Simulation summary

Compound	Space group	Functional	Result
Ta2NbPt8	No. 12	r²SCAN	mean interband ε2 from 800 to 2500 nm 41
NpBr2F	No. 160	r2SCAN+rVV10	other spins edge below the valence band top 1.91 eV; other spins edge above the conduction band bottom 0.74 eV